Calculated properties

B2GP-PLYP-D3(BJ)//ωB97X-D3(BJ) run on gas-phase dissociative ionization e⁻ + LaCl2(NMe2) → LaCl2 + NMe2⁺ (rearranged) + 2 e⁻ (remark: not checked against measurements) finished: thermochemical threshold energy at 0 K = 9.46 eV
PBE0-D3(BJ)//ωB97X-D3(BJ) run on gas-phase ion-pair formation e⁻ + HfF(NMe2)2 → HfF(NMe2)⁻ + NMe2⁺ (rearranged) + e⁻ (remark: not checked against measurements) finished: thermochemical threshold energy at 0 K = 9.31 eV
r2SCAN-D4//ωB97X-D3(BJ) run on gas-phase dissociative ionization e⁻ + S(OiPr)2 → S(OiPr) + OiPr⁺ (rearranged) + 2 e⁻ (remark: not checked against measurements) finished: thermochemical threshold energy at 0 K = 8.24 eV
CCSD(T)//ωB97X-D3(BJ) run on the gas-phase dissociative electron attachment e⁻ + SiF2(NHtBu) → SiF(NHtBu) + F⁻ (remark: not checked against measurements) finished: thermochemical threshold energy at 0 K = 1.17 eV
r2SCAN-D4//ωB97X-D3(BJ) run on the gas-phase dissociative electron attachment e⁻ + Ge(hmds)(OH) → Ge(hmds)⁻ + OH, hmds: bis(trimethylsilyl)amido (remark: not checked against measurements) finished: thermochemical threshold energy at 0 K = 3.32 eV
r2SCAN-D4//ωB97X-D3(BJ) run on the gas-phase dissociative ionization e⁻ + TeCl(OSiMe3) → Te(OSiMe3)⁺ + Cl + 2 e⁻ (remark: not checked against measurements) finished: thermochemical threshold energy at 0 K = 10.50 eV
ωB97M-V//ωB97X-D3(BJ) run on the gas-phase dissociative ionization e⁻ + Sb(SMe)3 → Sb(SMe)2 + SMe⁺ (rearranged) + 2 e⁻ (remark: not checked against measurements) finished: thermochemical threshold energy at 0 K = 10.27 eV
r2SCAN-D4//ωB97X-D3(BJ) run on e + Fe(CO)4(N2) → CO + Fe(CO)3(N2)+ + 2e (dissociative ionization, gas phase) (remark: the double hybrid and the other functionals disagree; a ground state's spin is unsure) finished: thermochemical threshold energy at 0 K = 9.40 eV